Simulation summary

Sr3Cu2O5 (Immm, orthorhombic) / r2SCAN / shortest Cu–O bond length: 1.95 Å / shortest Sr–O bond length: 2.52 Å
Sb (Cmce, orthorhombic) / r2SCAN+rVV10 / first-neighbor distance r(Sb–Sb): 2.86 Å
SrAu2(SO4)4 (C2/c, monoclinic) / r2SCAN / shortest S–O bond length: 1.43 Å / shortest Au–O bond length: 2.00 Å / shortest Sr–O bond length: 2.48 Å
double perovskite Sr2AlSbO6 / r2SCAN / shortest Al–O bond length: 1.91 Å / shortest Sb–O bond length: 1.97 Å / shortest Sr–O bond length: 2.75 Å
3R-MoSe2 (R3m, rhombohedral) / r2SCAN+rVV10 / shortest Mo–Se bond length: 2.53 Å
ordered In0.5Ga0.5N (Pmc2_1, orthorhombic) / r2SCAN / shortest Ga–N bond length: 1.94 Å / shortest In–N bond length: 2.13 Å
BiSc6S4 (Cmcm, orthorhombic) / r2SCAN / shortest Sc–S bond length: 2.49 Å / shortest Bi–Sc bond length: 2.96 Å
Rb5Ge2O6 (C2/c, monoclinic) / r2SCAN / shortest Ge–O bond length: 1.73 Å / shortest Rb–O bond length: 2.79 Å